First-principles data

Q: What does r2SCAN give for an O atom (bonded to 3 In and 1 Ga; to 2 In and 1 Ga without the defect; 2.67 Å from the defect) at interstitial H (charge -1; as a hydroxyl; nearest metals Ga at 2.5 Å, In at 2.5 Å, In at 2.9 Å, In at 2.9 Å and Ga at 2.9 Å) in amorphous In-Ga oxide (In:Ga = 2:1) (remark: such values missed their lab check; a learned potential made the glass; metals trap two of the electrons, and in HSE06 such forms are almost never as stable as charge +1; includes a lasting rearrangement of the glass)?
A: The C_Q(¹⁷O) is -1.56 MHz and the η (EFG) is 0.87.

Q: What does HSE06 on r2SCAN geometries give for an O atom (bonded to 2 In and 1 Ga; 3.42 Å from the defect) at interstitial H (charge -1; as H on metal; nearest metals Ga at 1.9 Å, In at 1.9 Å, Ga at 3.0 Å, Ga at 3.2 Å and Ga at 3.3 Å) in amorphous oxide with a metal composition of In:Ga:Zn = 2:3:1 (remark: such values missed their lab check; a learned potential made the glass; usually not the lowest form at this charge)?
A: The C_Q(¹⁷O) is 2.98 MHz.

Q: What does r2SCAN give for an O atom (bonded to 3 Ga and 1 Zn; to 3 Ga without the defect; 3.78 Å from the defect) at interstitial H (charge -1; as a hydroxyl; nearest metals Ga at 2.4 Å, Ga at 2.6 Å, Ga at 2.7 Å, Zn at 3.0 Å and Ga at 3.2 Å) in amorphous Ga-Zn oxide (Ga:Zn = 5:1) (remark: such values missed their lab check; a learned potential made the glass; metals trap two of the electrons)?
A: The C_Q(¹⁷O) is 4.66 MHz and the η (EFG) is 0.30.

Q: What does LAK on r2SCAN geometries give for an O atom (bonded to 3 In and 1 Zn at 2.01 to 2.22 Å) in amorphous In-Ga-Zn oxide (In:Ga:Zn = 5:1:6) (defect-free, quenched sample 7) (remark: such values missed their lab check; a learned potential made the glass)?
A: The C_Q(¹⁷O) is 1.50 MHz.

Task: estimate the HSE06 on r2SCAN geometries result for an O atom (bonded to 4 Zn; 3.72 Å from the defect) at an O vacancy with one H 2.2 Å away (charge -1; as H on metal; the missing O was bonded to 1 In and 3 Zn; the metals nearest to the vacant site are Zn at 1.6 Å, In at 1.9 Å, Zn at 2.1 Å, Zn at 2.2 Å and Zn at 3.2 Å) in non-crystalline In-Zn oxide of metal composition In:Zn = 1:3 (remark: such values missed their lab check; a learned potential made the glass; the structure isn't a minimum in HSE06; it may ionize in a larger cell; metals trap two of the electrons, and in HSE06 such forms are almost never as stable as charge +1).
Answer: C_Q(¹⁷O) 1.38 MHz

Task: estimate the r2SCAN result for an O atom (bonded to 1 In, 1 Ga and 1 Zn; 2.78 Å from the defect) at interstitial H (charge -1; as H on metal; nearest metals Ga at 1.6 Å, Zn at 2.4 Å, Ga at 2.8 Å, Zn at 2.9 Å and Ga at 3.0 Å) in amorphous oxide with a metal composition of In:Ga:Zn = 1:4:1 (remark: such values missed their lab check; a learned potential made the glass; usually not the lowest form at this charge).
Answer: C_Q(¹⁷O) 5.23 MHz and η (EFG) 0.08

Task: estimate the HSE06 on r2SCAN geometries result for an O atom (bonded to 3 In and 1 Zn; 2.02 Å from the defect) at an O vacancy holding two H (charge +2; as one H on metal and a hydroxyl; the missing O was bonded to 3 In; nearest metals In at 2.1 Å, In at 2.1 Å, In at 2.2 Å, In at 3.0 Å and In at 3.5 Å) in amorphous oxide with a metal composition of In:Ga:Zn = 4:1:1 (remark: such values missed their lab check; a learned potential made the glass; the structure isn't a minimum in HSE06; the sign means little, as η is near 1).
Answer: C_Q(¹⁷O) -2.08 MHz

Task: estimate the HSE06 on r2SCAN geometries result for an O atom (bonded to 3 Ga; 2.56 Å from the defect) (the lower in coupling of 2 such) at an O vacancy holding one H (charge +1; as H on metal; the missing O was bonded to 3 Ga; nearest metals Ga at 1.7 Å, Ga at 2.1 Å, Ga at 2.3 Å, Ga at 3.3 Å and Ga at 3.3 Å) in non-crystalline Ga2O3 (remark: such values missed their lab check; a learned potential made the glass).
Answer: C_Q(¹⁷O) 5.43 MHz